Computed values

Within r²SCAN+U, Ti4V(PO4)6 in R-3 is found to have a B/G ratio of 1.91, a longitudinal wave velocity of 8.09 km s⁻¹, a shear-wave speed cs of 4.49 km s⁻¹, an average elastic wave velocity vm of 5.00 km s⁻¹, a characteristic Debye temperature Θ of 640 K and a minimum lattice contribution to the thermal conductivity of 1.8 W m⁻¹ K⁻¹. CaRh6Ge3Sb in P-6m2 was studied in r2SCAN meta-GGA, where its Sb 5s orbital occupancy per atom equals 1.4, its DOS-weighted average of E − EF over occupied Sb 5s states equals -10.97 eV, its Sb 5p orbital occupancy per atom equals 3.1 and its DOS-weighted average of E − EF over occupied Sb 5p states equals -5.04 eV.